{"formula": "4H-SiC covered by a-Y0.6In0.4O1.5", "xc": "r²SCAN", "remark": "a learned potential made the glass", "density of the dielectric [g/cm^3]": 5.618, "ε_inf (insulator)": 3.929}
{"formula": "gallium nitride covered by a-Ta0.8Sr0.2O2.2", "xc": "r²SCAN", "remark": "a learned potential made the glass", "density of the dielectric [g/cm^3]": 6.526, "ε_inf (insulator)": 3.639}
{"formula": "gallium nitride covered by a-Si0.8Hf0.2O1.45N0.36", "xc": "r²SCAN", "remark": "a learned potential made the glass", "density of the dielectric [g/cm^3]": 3.555, "ε_inf (insulator)": 2.685}
{"formula": "3C-SiC covered by a-NdO0.91N0.39", "xc": "r²SCAN", "remark": "a learned potential made the glass; this method failed its lab check", "density of the dielectric [g/cm^3]": 6.301, "ε_inf (insulator)": 5.046}
{"formula": "4H-SiC covered by a-B0.9Hf0.1O0.94N0.4", "xc": "r²SCAN", "remark": "a learned potential made the glass", "density of the dielectric [g/cm^3]": 2.717, "ε_inf (insulator)": 2.616}
{"formula": "amorphous Ta0.9Hf0.1O2.45 on GaN", "xc": "r²SCAN", "remark": "a learned potential made the glass", "density of the dielectric [g/cm^3]": 7.038, "ε_inf (insulator)": 3.941}
{"formula": "amorphous InLuO3 on GaN", "xc": "r²SCAN", "remark": "a learned potential made the glass", "density of the dielectric [g/cm^3]": 8.138, "ε_inf (insulator)": 4.011}
{"formula": "4H-SiC covered by a-Al2Mg2O5", "xc": "r²SCAN", "remark": "a learned potential made the glass", "density of the dielectric [g/cm^3]": 2.834, "ε_inf (insulator)": 2.681}
{"formula": "4H-SiC covered by a-Sm0.9Ti0.1O1.33N0.15", "xc": "r²SCAN", "remark": "a learned potential made the glass", "density of the dielectric [g/cm^3]": 6.717, "ε_inf (insulator)": 4.251}
{"formula": "amorphous Y1O0.91N0.39 on Ga2AsP", "xc": "r²SCAN", "remark": "a learned potential made the glass; this method failed its lab check", "density of the dielectric [g/cm^3]": 4.781, "ε_inf (insulator)": 4.551}
{"formula": "amorphous Dy0.7Y0.3O1.5 on GaN", "xc": "r²SCAN", "remark": "a learned potential made the glass", "density of the dielectric [g/cm^3]": 7.115, "ε_inf (insulator)": 3.775}
{"formula": "amorphous Ga2O3 on InAlAs2", "xc": "r²SCAN", "remark": "a learned potential made the glass; this method failed its lab check", "density of the dielectric [g/cm^3]": 4.987, "ε_inf (insulator)": 3.396}
{"formula": "amorphous Mg0.6Zr0.4O1.4 on Ge7Sn", "xc": "r²SCAN", "remark": "a learned potential made the glass; this method failed its lab check", "density of the dielectric [g/cm^3]": 4.091, "ε_inf (insulator)": 3.584}
{"formula": "4H-SiC covered by a-La0.7Si0.3O1.65", "xc": "r²SCAN", "remark": "a learned potential made the glass", "density of the dielectric [g/cm^3]": 5.313, "ε_inf (insulator)": 3.626}
{"formula": "gallium nitride covered by a-BeTiO3", "xc": "r²SCAN", "remark": "a learned potential made the glass", "density of the dielectric [g/cm^3]": 3.005, "ε_inf (insulator)": 3.863}
{"formula": "4H-SiC covered by a-Sc2Si2O7", "xc": "r²SCAN", "remark": "a learned potential made the glass", "density of the dielectric [g/cm^3]": 2.704, "ε_inf (insulator)": 2.813}